Computed values

When a C atom (in a molecule with no bond to the surface; bonded to 2 H and 2 C; one of 2 alike) of intact adsorbed BuNH2 on (101)-oriented α-cristobalite SiO₂ with surface concentrations of 2.4 × 10¹⁴ OSi(CH3)3/cm² and 2.4 × 10¹⁴ OH/cm² (adsorbate coverage of 0.61 per nm²) is calculated with PBEsol ΔSCF on r2SCAN+rVV10 geometries (remark: its lab check passed, but had no case like this; one of several forms of this termination), the C 1s core ionization energy (relative to the vacuum level of the surface with no adsorbate, calibrated using one experimental peak) is 289.69 eV. When a C atom (bonded to 2 C and F; one of 2 alike) of intact adsorbed hexafluorobutadiene on fluorinated monoclinic HfO₂(1̄11) surface (18.3 F/nm²) (adsorbate coverage of 0.76 per nm²) is calculated with HSE06 ΔSCF on r2SCAN+rVV10 geometries (remark: its lab check passed, but had no case like this; the surface is metastable, as it has a lower form), the C 1s core ionization energy (relative to the vacuum level of the surface with no adsorbate, calibrated using one experimental peak) is 293.76 eV. We ran PBEsol ΔSCF on r2SCAN+rVV10 geometries on a C atom (bonded to 3 H and C; one of 2 alike) of intact adsorbed AlMe2(OiPr) on amorphous Al₂O₃ with 7.2 F atoms/nm² (adsorbate coverage of 0.90 per nm²) (remark: its lab check passed, but had no case like this; one small patch, and a learned potential made the glass; the surface is metastable, as it has a lower form; a bond of the surface opens) and found that its C 1s core ionization energy (relative to the vacuum level of the surface with no adsorbate, calibrated using one experimental peak) is 290.60 eV. When a C atom (bonded to H, 2 C and Mg; C-C 1.42 Å, C-Mg 2.33 Å; one of 5 alike) of intact adsorbed MgCp2 on bare Ge(100) in the p(2×2) buckled-dimer reconstruction (adsorbate coverage of 0.78 per nm²) is calculated with HSE06 ΔSCF on r2SCAN+rVV10 geometries (remark: its lab check passed, but had no case like this; partly dissociated, with a bond stretched by over 18%), the C 1s core ionization energy (relative to the vacuum level of the surface with no adsorbate, calibrated using one experimental peak) is 289.26 eV.